Calculated properties

Crystal	Symmetry	Case	Method	Remark	Result
MoW3S8	P-6m2	-	r2SCAN+rVV10	-	density 6.319 g/cc; mean distance to the closest neighbouring atom 2.404 Å; length of lattice vector a 6.339 Å; cell length c 6.826 Å; avg. NN distance at the S site (3 neighbors) 2.405 Å
YInO3	Pnma	-	r2SCAN meta-GGA	-	calculated minimum vertical band gap 3.430 eV
W3Ge2Si4	C222	-	DFT (PBEsol)	-	bulk modulus B 218 GPa
ZrPb2S3Se3	P3m1	-	DFT-LDA	-	calculated band gap 0.0 eV
CaCuIn$_2$	Cmcm	P = 2 GPa	vdW-DF-cx	-	DOS near E$_F$ (about ±0.2 eV) 0.291 states/eV per atom
rhombohedral nickel trifluoride	R$\bar{3}$c	-	HSE06 hybrid DFT	doubtful: the cell's symmetry or starting geometry may have kept it from a lower structure	maximum zone-centre vibrational frequency of the computational cell 787.8 cm^-1
Ti$_3$W$_2$Ru	P4/mmm	-	SOGGA11	-	E$_f$ -0.2 eV atom⁻¹
MgZn$_3$S$_2$Te$_2$	R3m	-	DFT-LDA	-	volume 24 Å3/atom